Relaxed structures from a DFT study of interstitial O near the interface of amorphous Al2O3 on amorphous InGa3Zn2O8

They can include metastable forms and reference structures, such as a clean host or a free molecule. Learned potentials proposed many of the starting structures, and made any amorphous part.

A periodic cell (Al52Ga30In10O159Zn20), relaxed in r2SCAN:
271
Lattice="11 0 0 0 11 0 0 0 25.3497" pbc="T T T"
O 7.855 9.331 0.227
O 0.314 9.9 0.325
Ga 8.338 4.1 0.406
In 2.515 3.895 0.509
Zn 7.471 0.255 0.589
Zn 3.623 0.666 0.692
O 5.586 7.185 0.73
Ga 9.589 9.1 0.946
Ga 5.524 5.249 0.984
Ga 3.454 7.35 1.001
O 5.819 3.193 1.237
O 3.676 5.473 1.205
O 8.987 5.606 1.233
O 1.539 7.743 1.205
In 0.039 6.227 1.305
O 3.02 2.261 1.701
O 8.961 2.915 1.669
O 3.302 10.085 1.723
O 0.364 0.998 1.826
Zn 10.903 2.868 1.772
Zn 1.455 9.678 1.945
O 6.266 0.335 2.145
O 8.987 10.558 2.127
O 0.831 4.456 2.323
O 9.9 7.836 2.357
Ga 6.054 2.067 2.632
O 6.016 5.505 2.814
O 3.94 7.817 2.787
Zn 8.354 6.446 2.89
O 7.259 8.006 3.106
Ga 10.271 0.353 3.205
Ga 5.63 7.282 3.346
Zn 8.696 3.651 3.4
Ga 3.866 9.839 3.448
Ga 2.843 1.989 3.48
In 7.295 10.024 3.451
O 0.402 9.837 3.634
O 0.96 6.704 3.844
O 4.665 2.521 3.875
Zn 4.796 4.555 3.922
O 7.279 2.405 3.968
Ga 10.743 8.082 3.993
O 2.889 0.321 4.138
Ga 1.295 4.796 4.09
O 10 1.88 4.287
Zn 2.806 7.125 4.331
O 8.716 5.239 4.382
O 5.435 9.757 4.391
O 1.771 2.935 4.585
O 3.124 5.204 4.682
O 8.704 10.669 4.906
O 2.962 8.899 5.042
Ga 8.315 1.492 5.248
O 5.165 7.213 5.168
Zn 1.635 10.352 5.164
Ga 5.5 2.419 5.579
O 5.906 4.233 5.636
O 10.031 7.97 5.645
O 0.53 4.685 5.823
Zn 10.692 2.908 5.895
Ga 4.634 8.847 5.982
O 6.657 1.101 6.124
In 7.788 4.978 6.289
Zn 4.78 5.845 6.401
O 8.755 2.84 6.522
In 2.44 3.831 6.548
Zn 10.748 6.304 6.614
O 4.048 2.413 6.737
In 9.123 9.553 6.699
O 0.531 10.278 6.68
O 4.533 10.44 6.991
O 7.084 9.141 7.179
O 0.95 2.436 7.446
O 1.368 7.035 7.428
Ga 6.308 10.784 7.426
O 9.214 5.7 7.525
O 6.298 6.011 7.632
O 3.637 5.073 7.745
Ga 0.854 8.714 7.749
Zn 1.475 0.551 7.793
O 4.21 8.04 7.79
O 8.845 0.224 8.091
O 10.12 8.79 8.448
Ga 4.439 1.908 8.456
In 8.038 2.203 8.505
O 6.125 1.173 8.701
Zn 2.883 6.69 8.713
Ga 3.849 9.777 8.674
In 6.182 7.81 8.77
O 3.147 0.726 8.895
Ga 5.434 4.822 8.929
O 2.006 9.548 8.864
O 7.122 4.001 9.033
Ga 0.368 2.736 9.219
Zn 8.776 5.123 9.299
O 9.648 3.215 9.541
O 5.52 9.715 9.574
O 0.252 0.867 9.706
O 4.499 3.291 9.658
O 1.609 3.961 9.806
Ga 9.585 10.941 9.804
O 4.847 6.299 9.937
Ga 9.516 7.894 9.923
O 7.792 7.297 9.951
Zn 1.918 0.038 10.372
O 10.066 6.223 10.401
Zn 6.307 0.227 10.557
O 8.202 1.014 10.557
O 2.088 6.93 10.6
Ga 3.073 3.343 10.809
O 9.812 9.475 10.967
In 0.751 5.384 11.212
O 3.039 9.776 11.26
O 2.436 1.748 11.487
In 9.159 2.6 11.684
Zn 7.871 6.312 11.733
Ga 4.444 6.374 11.743
Ga 2.203 8.291 11.879
O 5.292 1.029 11.992
O 3.51 4.691 12.005
O 10.997 3.529 12.066
O 8.188 4.452 12.112
O 6.093 6.899 12.366
Zn 3.675 0.148 12.498
Ga 1.029 1.529 12.733
O 10.256 1.02 12.777
Ga 9.86 9.128 12.832
O 8.511 7.858 12.914
O 3.505 7.469 12.953
O 0.64 8.346 12.976
Ga 6.176 1.865 13.328
O 0.631 5.65 13.295
O 1.945 0.017 13.412
Ga 6.752 8.223 13.516
O 8.011 2.097 13.587
O 5.979 3.672 13.625
Zn 4.116 4.179 13.723
O 6.566 10.024 13.72
Al 7.81 4.107 13.81
Al 0.135 4.069 13.888
O 1.272 2.716 14.037
Al 0.715 7.077 14.267
O 9.679 10.044 14.422
Ga 9.416 0.96 14.567
O 9.489 3.98 14.592
O 7.51 5.626 14.751
Al 3.781 7.496 14.803
O 5.472 1.325 14.995
O 4.236 5.699 15.011
O 5.767 7.614 15.046
O 3.383 9.315 15.045
Al 1.995 10.46 15.06
O 2.121 6.821 15.241
O 10.331 7.305 15.288
Al 6.456 10.834 15.252
O 3.273 3.424 15.401
Al 5.929 5.733 15.641
Al 8.783 6.471 15.744
Al 1.445 2.516 15.796
O 0.86 4.321 15.781
Al 2.547 5.13 15.814
O 8.021 0.406 15.889
O 10.467 1.927 15.937
Al 9.946 8.994 15.9
O 2.229 0.932 15.988
Al 4.756 2.661 16.011
O 8.269 8.215 16.048
O 0.688 9.642 15.979
Al 9.711 3.6 16.417
O 5.797 4.056 16.414
O 5.749 9.812 16.483
Al 6.584 8.193 16.672
Al 4.077 9.373 16.691
O 9.196 5.258 16.93
O 4.085 7.661 16.975
O 8.065 2.886 17.124
O 6.676 6.39 17.159
Al 8.01 1.179 17.481
O 4.325 1.853 17.461
O 2.645 5.285 17.57
O 2.94 10.21 17.621
O 1.618 2.581 17.72
Al 1.186 9.655 17.708
Al 2.731 1.024 17.841
Al 6.89 4.035 17.815
Al 2.932 6.965 18.111
O 10.28 9.172 18.074
O 10.425 3.508 18.183
O 1.497 7.997 18.187
O 6.553 0.637 18.333
Al 1.272 4.335 18.343
O 6.949 8.547 18.379
O 9.415 0.808 18.487
Al 10.982 1.816 18.473
O 0.976 0.235 18.55
O 0.287 5.79 18.65
Al 9.571 5.148 18.814
Al 7.371 6.837 18.844
Al 10.858 7.511 18.879
Al 5.167 1.772 19.029
O 9.125 6.971 19.017
O 7.722 4.915 19.114
O 5.798 3.468 19.183
Al 6.426 10.013 19.23
Al 9.499 10.237 19.347
O 3.536 1.002 19.592
O 4.763 9.265 19.596
O 3.52 6.753 19.752
O 6.053 6.49 20.021
O 1.954 4.181 20.076
O 0.522 1.913 20.2
O 7.982 10.034 20.193
Al 6.219 4.783 20.449
Al 1.016 0.183 20.45
O 5.669 0.028 20.622
O 9.933 4.824 20.59
O 0.252 7.679 20.627
Al 4.963 7.801 20.618
O 2.171 9.801 20.579
Al 3.839 10.502 20.578
O 5.984 1.458 20.662
Al 2.998 5.444 20.782
O 10.472 10.374 20.785
Al 1.291 3.027 21.269
O 4.475 4.569 21.366
Al 0.042 6.047 21.357
Al 1.801 8.22 21.519
O 6.282 8.474 21.686
O 1.781 6.202 21.842
O 3.626 8.142 21.88
Al 7.598 9.552 21.867
O 7.335 4.851 21.983
Al 6.953 1.689 22.121
Al 9.142 4.296 22.098
O 8.557 2.407 22.179
O 1.054 0.468 22.255
O 2.717 2.545 22.318
O 0.179 3.716 22.445
O 3.933 10.972 22.463
Al 10.674 10.244 22.607
Al 4.214 3.448 22.724
O 9.874 6.06 22.738
O 9.132 9.119 22.741
O 6.974 0.035 22.799
Al 2.525 0.877 23.04
O 5.791 2.659 22.976
O 0.881 8.878 23.036
Al 6.677 5.732 23.407
O 5.074 6.303 23.431
Al 4.278 7.829 23.463
Al 5.337 10.722 23.539
Al 9.315 7.514 23.553
Al 9.046 1.955 23.844
O 10.144 0.586 24.025
O 7.655 7.092 24.032
Al 0.153 4.004 24.145
O 9.362 3.763 24.17
O 5.394 9.085 24.179
O 4.089 3.494 24.495
O 2.941 7.961 24.614
O 2.18 0.57 24.708
Al 5.772 2.61 24.834
Al 1.133 8.406 24.782
O 5.183 0.857 24.892
O 7.605 1.889 24.864
O 6.728 4.635 24.887
O 1.019 5.227 25.008
O 10.348 7.725 24.987
Al 6.641 8.165 25.064
O 0.609 2.635 25.178
Al 0.516 0.754 25.332

A periodic cell (Al52Ga30In10O159Zn20), relaxed in r2SCAN:
271
Lattice="11 0 0 0 11 0 0 0 25.3497" pbc="T T T"
O 7.874 9.378 0.248
Ga 8.36 3.979 0.337
O 0.319 9.918 0.316
In 2.548 3.898 0.445
Zn 7.506 0.297 0.648
Zn 3.634 0.667 0.697
O 5.627 7.2 0.775
Ga 9.604 9.11 0.948
Ga 5.552 5.235 0.977
Ga 3.457 7.347 1.013
O 5.819 3.188 1.21
O 3.7 5.471 1.171
O 8.989 5.524 1.178
O 1.54 7.741 1.217
In 0.026 6.216 1.28
O 3.023 2.282 1.683
O 9.013 2.864 1.653
Zn 10.956 2.889 1.724
O 3.312 10.094 1.737
O 0.388 1.012 1.796
Zn 1.465 9.689 1.936
O 9.004 10.564 2.145
O 6.278 0.343 2.176
O 0.824 4.479 2.33
O 9.889 7.815 2.346
Ga 6.053 2.086 2.624
O 6.024 5.494 2.813
Zn 8.34 6.41 2.82
O 3.94 7.814 2.793
O 7.277 7.992 3.124
Ga 10.3 0.383 3.175
Ga 5.637 7.278 3.325
Zn 8.726 3.641 3.359
Ga 2.837 2.004 3.462
Ga 3.871 9.855 3.46
In 7.305 10.014 3.46
O 0.396 9.841 3.621
O 4.661 2.532 3.868
Zn 4.785 4.566 3.916
O 0.96 6.72 3.878
O 7.285 2.426 3.958
Ga 10.729 8.083 3.981
O 2.883 0.339 4.137
Ga 1.285 4.812 4.09
O 10.005 1.869 4.291
O 8.728 5.232 4.344
Zn 2.808 7.135 4.336
O 5.44 9.766 4.401
O 1.766 2.943 4.576
O 3.12 5.209 4.688
O 8.673 10.671 4.935
O 2.968 8.913 5.045
Zn 1.627 10.352 5.149
Ga 8.31 1.5 5.237
O 5.169 7.213 5.158
Ga 5.49 2.431 5.572
O 5.9 4.242 5.633
O 10.03 7.981 5.642
O 0.525 4.687 5.827
Zn 10.694 2.906 5.883
Ga 4.644 8.845 5.977
O 6.654 1.13 6.135
In 7.793 4.983 6.246
Zn 4.784 5.852 6.401
O 8.755 2.848 6.515
In 2.438 3.837 6.537
Zn 10.741 6.309 6.599
O 4.04 2.413 6.734
In 9.108 9.548 6.697
O 0.54 10.281 6.682
O 4.534 10.438 6.996
O 7.069 9.139 7.193
O 0.947 2.437 7.44
O 1.353 7.035 7.438
Ga 6.31 10.793 7.412
O 9.194 5.717 7.507
O 6.299 6.004 7.64
O 3.637 5.072 7.743
Ga 0.851 8.719 7.747
Zn 1.485 0.56 7.771
O 4.208 8.033 7.783
O 8.822 0.223 8.088
Ga 4.428 1.899 8.45
In 8.02 2.202 8.488
O 10.114 8.806 8.452
O 6.11 1.158 8.711
Zn 2.877 6.689 8.703
Ga 3.846 9.769 8.669
In 6.168 7.805 8.775
O 3.131 0.72 8.891
Ga 5.424 4.814 8.926
O 2.01 9.522 8.88
O 7.108 3.989 9.055
Ga 0.354 2.722 9.208
Zn 8.761 5.115 9.273
O 9.636 3.208 9.532
O 5.489 9.695 9.609
O 0.232 0.857 9.703
O 4.486 3.28 9.656
O 1.598 3.942 9.808
Ga 9.566 10.93 9.796
O 4.836 6.284 9.945
Ga 9.505 7.883 9.907
O 7.778 7.298 9.962
Zn 1.895 0.023 10.36
O 10.058 6.213 10.381
Zn 6.282 0.224 10.567
O 8.187 1.001 10.562
O 2.088 6.914 10.602
Ga 3.063 3.325 10.809
O 9.786 9.46 10.967
In 0.741 5.375 11.191
O 3.001 9.778 11.288
O 2.422 1.731 11.489
In 9.135 2.596 11.667
Ga 4.413 6.349 11.746
Zn 7.83 6.305 11.723
Ga 2.177 8.28 11.873
O 5.277 1.018 12.026
O 3.497 4.662 12.022
O 10.977 3.522 12.055
O 8.169 4.451 12.108
O 6.058 6.895 12.378
Zn 3.644 0.148 12.509
Ga 1.025 1.534 12.747
O 10.249 1.036 12.785
Ga 9.832 9.101 12.819
O 8.482 7.831 12.941
O 3.47 7.453 12.953
O 0.613 8.327 12.976
O 0.646 5.639 13.284
O 1.914 0.02 13.441
Ga 6.156 1.864 13.36
Ga 6.717 8.227 13.513
O 7.998 2.109 13.592
O 5.952 3.674 13.63
Zn 4.067 4.116 13.749
O 6.554 10.024 13.738
Al 0.128 4.059 13.842
Al 7.793 4.091 13.8
O 1.332 2.763 14.017
Al 0.693 7.061 14.261
O 9.679 10.018 14.406
Ga 9.411 0.941 14.552
O 9.497 4.023 14.572
O 7.466 5.609 14.751
Al 3.73 7.491 14.784
O 4.178 5.692 14.992
O 3.347 9.294 15.045
O 5.498 1.347 15.057
O 5.739 7.603 15.056
Al 1.957 10.44 15.082
O 2.081 6.819 15.264
O 10.307 7.268 15.295
Al 6.462 10.835 15.275
O 3.277 3.416 15.484
Al 5.856 5.771 15.599
Al 8.748 6.476 15.7
Al 1.453 2.502 15.789
O 0.814 4.3 15.822
Al 2.517 5.13 15.836
O 8.051 0.373 15.883
O 10.508 1.914 15.862
Al 9.924 8.979 15.892
O 2.21 0.913 15.999
O 0.654 9.613 16.008
Al 4.786 2.674 16.113
O 8.25 8.206 16.063
Al 9.799 3.572 16.37
O 5.821 4.102 16.441
O 5.727 9.796 16.469
Al 6.568 8.203 16.71
Al 4.058 9.361 16.682
O 9 5.185 16.912
O 8.117 2.87 16.977
O 4.09 7.653 16.999
O 6.686 6.369 17.154
Al 7.303 4.399 17.403
Al 8.02 1.199 17.458
O 4.302 1.792 17.514
O 2.633 5.298 17.585
O 2.904 10.168 17.616
O 1.592 2.573 17.732
Al 1.15 9.61 17.744
Al 2.673 0.986 17.848
Al 2.934 6.971 18.14
O 10.269 9.136 18.138
O 10.383 3.491 18.185
O 1.475 7.958 18.238
O 6.587 0.568 18.272
Al 1.27 4.337 18.347
O 6.916 8.551 18.43
O 9.414 0.824 18.486
Al 10.976 1.819 18.522
O 0.949 0.218 18.552
O 0.213 5.745 18.593
Al 9.544 5.101 18.928
Al 7.344 6.852 18.903
Al 10.842 7.457 18.966
Al 5.119 1.469 19.064
O 7.638 4.891 19.071
O 9.095 6.921 19.064
Al 6.463 10.067 19.342
O 5.709 3.146 19.352
Al 9.523 10.261 19.364
O 3.398 0.923 19.613
O 4.828 9.376 19.693
O 3.556 6.79 19.767
O 1.992 4.232 20.067
O 6.064 6.48 20.087
O 0.559 1.914 20.226
O 8.012 10.092 20.243
O 6.738 2.995 20.421
Al 1.082 0.163 20.454
O 5.724 0.594 20.557
Al 6.309 4.774 20.564
O 2.194 9.748 20.604
O 9.888 4.763 20.667
O 0.273 7.515 20.701
Al 5.002 7.84 20.654
Al 3.864 10.518 20.668
Al 3.067 5.473 20.812
O 10.52 10.357 20.785
Al 1.401 3.024 21.246
O 4.524 4.586 21.389
Al 0.141 5.851 21.535
Al 1.826 8.162 21.545
Al 6.772 1.616 21.671
O 6.341 8.524 21.672
O 1.9 6.22 21.916
O 3.678 8.165 21.902
Al 7.668 9.565 21.919
O 8.446 2.371 22.078
Al 9 4.25 22.131
O 7.349 4.982 22.084
O 1.102 0.447 22.26
O 2.796 2.475 22.263
O 0.458 3.934 22.402
O 3.988 10.931 22.484
Al 10.718 10.226 22.606
O 7.038 0.072 22.746
Al 4.264 3.394 22.679
O 9.909 6.002 22.843
O 9.188 9.095 22.753
O 5.746 2.459 22.884
Al 2.573 0.846 23.046
O 0.912 8.862 23.051
Al 6.684 5.807 23.488
O 5.086 6.365 23.501
Al 4.299 7.888 23.5
Al 5.431 10.771 23.539
Al 9.351 7.493 23.572
Al 8.894 1.83 23.692
O 10.126 0.577 23.968
O 9.378 3.659 24.029
Al 0.156 4.013 24.099
O 7.684 7.144 24.084
O 5.443 9.127 24.189
O 4.138 3.488 24.445
O 2.965 8.012 24.649
O 2.196 0.567 24.708
Al 5.788 2.575 24.779
Al 1.15 8.417 24.799
O 5.211 0.841 24.928
O 7.61 1.932 24.906
O 6.749 4.623 24.871
O 1.014 5.218 25.013
O 10.367 7.733 25.01
O 0.641 2.643 25.125
Al 6.658 8.206 25.106
Al 0.513 0.772 25.289

A periodic cell (Al52Ga30In10O159Zn20), relaxed in r2SCAN:
271
Lattice="11 0 0 0 11 0 0 0 25.3497" pbc="T T T"
Ga 8.393 4.017 0.194
O 7.862 9.351 0.252
O 0.359 10.019 0.318
In 2.501 3.879 0.367
Zn 7.454 0.28 0.715
Zn 3.597 0.726 0.704
O 5.66 7.129 0.716
Ga 5.533 5.189 0.965
Ga 3.45 7.315 1
Ga 9.605 9.178 0.99
O 8.989 5.572 1.103
O 5.764 3.16 1.198
O 3.681 5.445 1.156
O 1.559 7.8 1.236
In 0.033 6.277 1.332
O 8.912 2.918 1.58
Zn 10.865 3 1.585
O 0.319 1.131 1.722
O 2.968 2.332 1.684
O 3.325 10.145 1.737
Zn 1.477 9.764 1.926
O 8.973 10.611 2.149
O 6.241 0.341 2.23
O 0.678 4.519 2.401
O 9.87 7.864 2.398
Ga 6.032 2.1 2.631
O 6.003 5.474 2.804
Zn 8.35 6.437 2.769
O 3.964 7.829 2.753
Ga 10.302 0.47 3.117
O 7.257 7.998 3.116
Zn 8.671 3.697 3.286
Ga 5.634 7.256 3.311
Ga 2.8 2.048 3.461
Ga 3.883 9.899 3.453
In 7.293 10.009 3.497
O 0.38 9.92 3.599
O 7.268 2.462 3.948
O 4.632 2.553 3.866
Zn 4.742 4.581 3.906
O 0.956 6.767 3.884
Ga 10.741 8.146 4
O 2.879 0.378 4.129
Ga 1.235 4.844 4.112
O 9.976 1.896 4.277
O 8.706 5.263 4.314
Zn 2.816 7.153 4.286
O 5.428 9.784 4.432
O 1.733 2.963 4.601
O 3.086 5.225 4.683
O 2.951 8.935 5.008
O 8.636 10.694 4.96
O 5.136 7.214 5.14
Zn 1.621 10.388 5.129
Ga 8.294 1.534 5.218
Ga 5.461 2.458 5.568
O 5.878 4.263 5.627
O 10.064 8.035 5.67
Zn 10.688 2.921 5.859
O 0.503 4.714 5.852
Ga 4.607 8.845 5.967
O 6.634 1.165 6.128
In 7.787 4.995 6.215
Zn 4.776 5.864 6.402
O 8.742 2.875 6.506
In 2.423 3.86 6.541
Zn 10.729 6.339 6.614
O 4.021 2.422 6.74
In 9.104 9.581 6.707
O 0.577 10.306 6.692
O 4.511 10.438 6.997
O 7.072 9.162 7.214
O 0.935 2.454 7.435
Ga 6.288 10.808 7.369
O 9.162 5.76 7.494
O 1.339 7.046 7.466
O 6.294 6.006 7.638
Zn 1.517 0.599 7.744
O 3.633 5.079 7.75
Ga 0.856 8.742 7.747
O 4.207 8.029 7.767
O 8.848 0.255 8.078
Ga 4.426 1.899 8.45
In 8.013 2.206 8.476
O 10.117 8.842 8.46
O 6.105 1.142 8.705
Zn 2.874 6.697 8.704
Ga 3.848 9.759 8.673
In 6.169 7.808 8.771
O 3.126 0.718 8.889
Ga 5.419 4.815 8.923
O 2.023 9.487 8.914
O 7.102 3.986 9.059
Ga 0.351 2.714 9.206
Zn 8.756 5.112 9.249
O 9.634 3.21 9.525
O 5.466 9.672 9.638
O 0.235 0.857 9.711
O 4.488 3.273 9.661
O 1.609 3.919 9.812
Ga 9.575 10.923 9.783
O 4.845 6.284 9.948
Ga 9.505 7.874 9.886
O 7.779 7.292 9.964
Zn 1.891 0.004 10.349
O 10.071 6.207 10.355
Zn 6.281 0.213 10.56
O 8.189 0.987 10.558
O 2.127 6.886 10.623
Ga 3.068 3.301 10.821
O 9.781 9.447 10.958
In 0.745 5.36 11.172
O 2.989 9.779 11.313
O 2.443 1.698 11.502
In 9.151 2.576 11.652
Ga 4.4 6.338 11.744
Zn 7.82 6.279 11.71
Ga 2.19 8.268 11.878
O 5.291 0.992 12.047
O 10.992 3.503 12.041
O 3.517 4.637 12.031
O 8.179 4.428 12.106
O 6.055 6.862 12.393
Zn 3.649 0.134 12.528
O 10.27 1.019 12.769
Ga 1.049 1.486 12.759
Ga 9.838 9.063 12.79
O 8.483 7.801 12.941
O 3.481 7.451 12.97
O 0.615 8.294 12.961
O 0.688 5.605 13.27
Ga 6.173 1.826 13.385
Ga 6.718 8.21 13.502
O 1.932 10.995 13.497
O 8.018 2.072 13.598
O 5.976 3.639 13.651
Al 0.169 4.022 13.817
Zn 4.095 4.091 13.752
Al 7.818 4.055 13.794
O 6.562 10.003 13.758
O 1.387 2.736 14.003
Al 0.717 7.026 14.238
O 9.707 9.991 14.369
Ga 9.434 0.909 14.532
O 9.533 3.986 14.545
O 7.497 5.562 14.771
Al 3.74 7.48 14.804
O 4.19 5.676 14.99
O 5.521 1.323 15.1
O 5.773 7.586 15.067
O 3.372 9.274 15.093
Al 1.994 10.428 15.145
O 2.089 6.8 15.266
O 10.331 7.241 15.27
Al 6.481 10.805 15.298
O 3.304 3.397 15.504
Al 5.87 5.765 15.585
Al 8.774 6.461 15.701
O 10.564 1.857 15.818
Al 1.524 2.476 15.784
O 0.835 4.264 15.799
Al 2.527 5.111 15.83
Al 9.957 8.958 15.83
O 8.085 0.32 15.892
O 2.322 0.907 16.038
Al 4.809 2.655 16.145
O 8.3 8.196 16.072
O 0.651 9.623 16.062
Al 9.862 3.513 16.312
O 5.828 4.095 16.443
O 5.759 9.771 16.508
Al 6.622 8.186 16.72
Al 4.089 9.325 16.734
O 8.149 2.83 16.908
O 9.056 5.144 16.898
O 4.105 7.606 16.993
O 6.746 6.347 17.125
Al 7.354 4.377 17.297
Al 8.057 1.168 17.457
O 4.397 1.884 17.637
O 2.617 5.28 17.581
O 1.649 2.548 17.747
O 2.919 10.135 17.65
Al 1.153 9.565 17.812
Al 2.756 0.974 17.907
O 10.425 3.431 18.096
Al 2.944 6.943 18.136
O 1.462 7.879 18.24
O 6.641 0.567 18.334
O 10.316 9.082 18.269
Al 1.314 4.293 18.383
O 6.95 8.493 18.449
O 9.458 0.804 18.483
Al 0.028 1.785 18.516
O 0.993 0.204 18.585
Al 9.526 4.985 18.834
O 0.212 5.636 18.79
Al 7.335 6.777 18.903
O 7.537 4.75 19.009
O 9.088 6.783 19.047
Al 10.842 7.39 19.058
Al 5.223 1.496 19.185
Al 6.488 10.006 19.381
Al 9.563 10.256 19.396
O 4.825 9.315 19.625
O 3.493 0.899 19.659
O 3.587 6.781 19.751
O 6.056 2.835 20.119
O 2.067 4.213 20.06
O 6.057 6.392 20.072
O 0.594 1.927 20.231
O 8.06 10.051 20.25
O 9.608 4.041 20.445
Al 1.103 0.176 20.487
Al 6.204 4.642 20.48
O 5.774 0.384 20.622
Al 5.025 7.8 20.614
O 2.206 9.754 20.598
Al 3.907 10.44 20.691
Al 3.089 5.482 20.802
O 0.331 7.521 20.772
O 10.542 10.38 20.819
Al 1.429 3.049 21.252
O 9.625 5.31 21.273
O 4.49 4.562 21.362
Al 6.593 1.727 21.479
Al 1.888 8.207 21.573
O 6.388 8.493 21.578
Al 0.312 5.947 21.763
O 3.747 8.261 21.877
Al 7.728 9.476 21.904
O 8.278 2.139 22.007
O 7.175 4.726 22.027
O 2.066 6.312 21.958
Al 8.762 3.889 22.1
O 2.804 2.458 22.239
O 1.127 0.442 22.282
O 0.592 4.107 22.346
O 4.009 10.92 22.516
Al 10.756 10.197 22.617
Al 4.245 3.384 22.663
O 9.239 9.018 22.734
O 5.692 2.381 22.852
O 7.166 10.959 22.892
Al 2.597 0.86 23.052
O 0.973 8.891 23.085
O 10.464 6.2 23.274
Al 6.673 5.725 23.419
O 5.102 6.355 23.4
Al 8.461 1.164 23.5
Al 4.306 7.869 23.483
Al 5.447 10.74 23.572
Al 9.428 7.508 23.686
O 10.038 0.45 23.882
O 9.264 3.903 23.853
Al 0.021 4.342 24.001
O 7.724 7.059 24.003
O 5.485 9.075 24.153
O 4.134 3.478 24.42
O 2.985 8.009 24.646
O 2.167 0.726 24.715
Al 5.78 2.559 24.776
O 6.697 4.559 24.826
Al 1.165 8.472 24.838
O 5.192 0.82 24.941
O 7.58 1.849 24.86
O 0.466 2.773 24.992
O 1.055 5.264 25.109
O 10.351 7.874 25.143
Al 6.698 8.138 25.065
Al 0.442 0.887 25.213
